DFT results

Calculations on a Si atom (bonded to 4 F, and to N of the surface) of intact adsorbed SiF4 on dimerized Si(100) (2×1) fully covered by NH2/H pairs, one per dimer, with the NH2 groups in line along one side of the row (θ = 0.85 nm⁻²) with HSE06 ΔSCF on r2SCAN+rVV10 geometries (remark: its lab check passed, but had no case like this) yield an E_B(Si 2p3/2) (adsorbate-free surface E_vac = 0, calibrated to one experimental line) of 108.35 eV and a Si 2p3/2 core-level shift with respect to the substrate line of 4.99 eV.